Calculated properties

rev-vdW-DF2 predicts that the band of the antisymmetric C-H stretch of CH3 bonded to Si (6 modes per cell) at the reacting site after the step O-H* + SiMe3Cl → O-SiMe3* + HCl on hydroxylated alpha-Al<sub>2</sub>O<sub>3</sub> (0001) carrying 15.3 × 10¹⁴ bridging OH/cm² (simulation cell of 1.4 nm²) (remark: the product may have lower forms) has an average length of the bonds undergoing the stretching vibration of 1.103 Å.

PBEsol predicts that the band of the antisymmetric Si-H stretch of SiH2 bonded to two Si (one mode per cell) at the reacting site after the step Si2H6(g) → Si2H5* + H* (at the two atoms of one dimer (bare Si and bare Si)) on Si(001)-(2×1) surface terminated with hydrogen except at the reaction site (simulation cell of 2.4 nm²) (remark: the product may have lower forms) has an average length of the bonds undergoing the stretching vibration of 1.502 Å.

rev-vdW-DF2 predicts that the band of the symmetric C-H stretch of CH3 bonded to N (4 modes per cell) at the reacting site after the step O-H* + HfCp(NMe2)3 → O-Hf(C5H5)(NMe2)2* + HNMe2 on α-cristobalite SiO2(101) with 4.9 single silanols per nm² (1.6 nm² cell) (remark: the product may have lower forms) has an average length of the bonds undergoing the stretching vibration of 1.109 Å.

rev-vdW-DF2 predicts that the band of the symmetric Mo-F stretch of F bonded to three Mo (one mode per cell) at the reacting site before the step F* + H* → HF (earlier: HF dissociates at a bond to H) on pristine Mo(110) slab (simulation cell of 1.1 nm²) has an average length of the bonds undergoing the stretching vibration of 2.227 Å.

PBEsol gives the band of the C-C stretch of CH bonded to two C and Hf (mixed with the bend of CH bonded to two C and Hf; the highest in wavenumber of 3 such; one mode per cell) at the reacting site after the step N-H* + Hf(MeCp)2Me(OMe) → N-Hf(MeCp)2(OMe)* + CH4 on β-Si3N4(0001) with 6.0 NH2 and 6.0 NH per nm² (1.5 nm² cell) (remark: the product may have lower forms) an average length of the bonds undergoing the stretching vibration of 1.418 Å.

r2SCAN+rVV10 predicts that the band of the O-H stretch of hydrogen-bonded OH bonded to Al (one mode per cell) on AlN(0001) with OH and H<sub>2</sub>O coadsorbed in a 3:1 ratio and occupying all top-layer Al sites (simulation cell of 1.0 nm²) (remark: the slab has an unscreened polarization field) has an average length of the bonds undergoing the stretching vibration of 0.970 Å and a H···O hydrogen-bond length of 2.18 Å.

PBEsol gives the band of the Ge-Si stretch of SiH3 bonded to Ge (one mode per cell) at the reacting site before the step SiH3* → SiH* + H2(g) (at two bonded surface atoms (Ge-SiH3 and Ge-H)) on otherwise H-covered Ge(110) (1.4 nm² cell) an average length of the bonds undergoing the stretching vibration of 2.394 Å.

PBEsol gives the band of the antisymmetric N-H stretch of weakly hydrogen-bonded NH2 bonded to Ga (the higher in wavenumber of 2 such; 3 modes per cell) on GaN(0001), with NH2 on three in four of the top Ga atoms and NH3 on the rest (1.0 nm² cell) (remark: the slab has an unscreened polarization field) an average length of the bonds undergoing the stretching vibration of 1.026 Å.

r2SCAN+rVV10 predicts that the band of the antisymmetric Ru-S stretch of S bonded to C and three Ru (one mode per cell) at the reacting site after the step EtSH → SEt* + H* (EtSH dissociates at a bond to H) on pristine Ru(0001) slab (simulation cell of 1.0 nm²) (remark: the product may have lower forms) has an average length of the bonds undergoing the stretching vibration of 2.292 Å, a Cartesian IFC between the bonded atoms in the bond direction of 7.9 eV/Å² and a relative weight of the specified vibration in the band of 71 %.

PBEsol gives the band of the O-H stretch of hydrogen-bonded OH bonded to two Hf (the higher in wavenumber of 2 such; one mode per cell) on amorphous HfO2 with 6.7 OH per nm² (1.2 nm² cell) (remark: one small patch, and a learned potential made the glass) an average length of the bonds undergoing the stretching vibration of 0.994 Å.